Relaxed structures from a DFT study of the gas-phase ligand exchange Co(Me-amd)2 + SiH2Cl2 → Co(Me-amd)Cl + SiH2ClN(C(CH3)(NCH3))(CH3); Me-amd: N,N'-dimethylacetamidinate

They can include metastable forms and fragments. Learned potentials proposed many of the starting structures.

The products' complex (8 C, 2 Cl, 1 Co, 20 H, 4 N and 1 Si atoms, quartet), relaxed in ωB97X-D3(BJ):
36
pbc="F F F"
Co -0.053 -0.448 0.7
C 0.052 -2.775 -3.324
H 0.619 -3.688 -3.095
H -1.006 -3.064 -3.424
H 0.422 -2.39 -4.286
N 0.24 -1.818 -2.234
C -0.372 -0.601 -2.265
C -1.075 -0.226 -3.545
H -0.358 -0.194 -4.379
H -1.573 0.745 -3.469
H -1.833 -0.983 -3.79
N -0.325 0.17 -1.225
C -0.828 1.541 -1.283
H -0.511 2.059 -0.369
H -0.428 2.096 -2.146
H -1.93 1.571 -1.313
C 2.475 0.992 2.249
H 2.702 2.075 2.243
H 2.728 0.605 3.255
H 3.162 0.514 1.535
N 1.116 0.704 1.86
C 0.063 1.161 2.545
C 0.219 2.027 3.768
H 0.735 1.462 4.559
H -0.747 2.374 4.157
H 0.844 2.903 3.534
N -1.089 0.761 2.039
C -2.366 1.028 2.659
H -2.607 2.108 2.698
H -2.439 0.629 3.688
H -3.154 0.54 2.068
Cl -0.66 -2.64 0.702
Si 1.491 -2.256 -1.084
H 1.508 -3.689 -0.789
H 1.747 -1.283 -0.005
Cl 3.231 -2.009 -2.234

An intermediate (8 C, 2 Cl, 1 Co, 20 H, 4 N and 1 Si atoms, quartet), relaxed in ωB97X-D3(BJ):
36
pbc="F F F"
Co 0.204 -0.31 -0.422
C -0.676 -2.805 -2.266
H -0.553 -3.503 -1.426
H -1.761 -2.648 -2.409
H -0.277 -3.302 -3.169
N 0.03 -1.579 -1.96
C -0.028 -0.518 -2.763
C -0.736 -0.506 -4.088
H -0.74 -1.5 -4.554
H -0.28 0.215 -4.779
H -1.782 -0.2 -3.918
N 0.51 0.566 -2.206
C 0.333 1.88 -2.788
H 0.816 2.623 -2.136
H 0.804 1.964 -3.784
H -0.732 2.161 -2.882
C 2.643 -0.423 1.154
H 3.286 0.446 1.376
H 2.943 -1.26 1.808
H 2.851 -0.726 0.118
N 1.22 -0.113 1.265
C 0.712 0.314 2.4
C 1.554 0.419 3.651
H 1.209 -0.315 4.395
H 1.45 1.415 4.103
H 2.615 0.235 3.457
N -0.586 0.659 2.486
C -1.147 0.923 3.807
H -0.682 1.792 4.3
H -1.057 0.053 4.477
H -2.216 1.144 3.696
Cl -1.794 -1.414 0.873
Si -1.75 0.705 1.003
H -0.61 1.267 0.179
H -2.772 1.397 1.808
Cl -3 0.944 -0.806

An intermediate (8 C, 2 Cl, 1 Co, 20 H, 4 N and 1 Si atoms, quartet), relaxed in ωB97X-D3(BJ):
36
pbc="F F F"
Co 0.038 -0.363 -0.413
C -1.827 -2.03 -2.452
H -2.199 -2.661 -1.632
H -2.633 -1.319 -2.712
H -1.653 -2.689 -3.321
N -0.616 -1.368 -2.016
C 0.003 -0.464 -2.773
C -0.42 -0.105 -4.17
H -0.932 -0.938 -4.668
H 0.44 0.206 -4.778
H -1.119 0.746 -4.111
N 0.968 0.172 -2.112
C 1.598 1.358 -2.654
H 2.323 1.74 -1.92
H 2.155 1.148 -3.585
H 0.872 2.166 -2.857
C 1.829 -1.777 1.387
H 2.813 -1.4 1.713
H 1.55 -2.632 2.025
H 1.949 -2.157 0.362
N 0.805 -0.735 1.374
C 0.491 -0.087 2.474
C 1.111 -0.446 3.805
H 0.341 -0.858 4.475
H 1.522 0.449 4.292
H 1.911 -1.186 3.708
N -0.407 0.916 2.45
C -0.873 1.46 3.721
H -0.065 1.934 4.301
H -1.349 0.691 4.351
H -1.625 2.232 3.517
Cl -2.362 -0.168 0.613
Si -1.18 1.58 0.863
H 0.165 1.411 0.187
H -1.74 2.726 1.6
Cl -1.883 2.45 -1.044
